r²SCAN predicts that Ru2HfAl (Fm-3m) has a reflectance trough wavelength of 440 nm and a reflectivity at the dip wavelength of 32 %. r²SCAN gives rhombohedral Pd3S8 (R-3, No. 148) a reflectance trough wavelength of 460 nm and a reflectivity at the dip wavelength of 22 %.